bixbyite In2O3 [Ia-3], Cd on In's site, charge +1, spin 1, on the In site with 6 O at a mean 2.19 Å, about C2 symmetry
functional: r2SCAN on HSE06 geometries
remark: a lower, rearranged state exists
net spin on all the Cd atoms: 0.10 electrons
net spin on all the In atoms: -0.05 electrons
net spin on all the O atoms: 1.96 electrons

GaN, substitutional Cd on the Ga site, charge 0, spin 1/2, about Cs symmetry
functional: HSE
net spin on all the Cd atoms: 0.04 electrons
net spin on all the Ga atoms: -0.03 electrons
net spin on all the N atoms: 0.99 electrons